Calculated properties

Q: What does r2SCAN give for ScNiRhAu (space group Pmmm)?
A: The bare intraband plasma frequency ħω_p is 4.01 eV, the lowest principal unscreened plasma frequency is 3.79 eV, the position of the lowest plasmon resonance is 11.83 eV, the solar absorptivity of the opaque material is 43 %, the T$_{vis}$ of a 10 nm film is 12 % and the width of the hyperbolic frequency range is 0.00 eV.

Task: estimate the r2SCAN result for InP$_{3}$ (space group R$\bar{3}$m).
Answer: bare intraband plasma frequency ħω_p 1.76 eV, position of the lowest plasmon resonance 16.49 eV, solar absorptivity of the opaque material 58 %, T$_{vis}$ of a 10 nm film 25 %, width of the hyperbolic frequency range 0.00 eV and avg. Im ε$_{inter}$ for λ from 800 to 2500 nm 2.2

Q: What does r2SCAN give for ScZr$_{2}$P$_{3}$ (space group Pnma)?
A: The bare intraband plasma frequency ħω_p is 4.99 eV, the lowest principal unscreened plasma frequency is 4.47 eV, the position of the lowest plasmon resonance is 18.40 eV, the solar absorptivity of the opaque material is 47 %, the T$_{vis}$ of a 10 nm film is 43 % and the width of the hyperbolic frequency range is 0.00 eV.

Q: What does r2SCAN give for YZrZn$_{10}$ (space group Pmmm)?
A: The bare intraband plasma frequency ħω_p is 3.82 eV, the lowest principal unscreened plasma frequency is 3.57 eV, the position of the lowest plasmon resonance is 12.71 eV, the solar absorptivity of the opaque material is 44 %, the T$_{vis}$ of a 10 nm film is 20 % and the width of the hyperbolic frequency range is 0.00 eV.